arsenic substituting for silicon at the Σ3 (112)[11̄0] symmetric tilt grain boundary in fluorite CoSi₂, Γ = 1/1.04 atoms/nm²
functional: DFT-r2SCAN
remark: not checked against measurements; the fracture surfaces are metastable
Rice-Wang ΔW_sep per solute, no solute migration to a better surface site after cleavage (< 0 embrittling): -0.92 eV
areal change in separation energy caused by the solute, with no solute rearrangement to other sites on the fracture surface: -0.14 J/m^2
solute segregation energy to the free surface of CoSi₂, substitutional bulk reference, no migration to another surface site after cleavage (negative favours segregation): -1.10 eV

ordered Ga₀.₁₂₅Al₀.₈₇₅N in Cm, Fe_Ga defect, alloy with an ordered atomic arrangement
functional: DFT-HSE06
remark: this method missed its lab check
highest stable charge state: 1 e
lowest value of q among the stable charge states: -1 e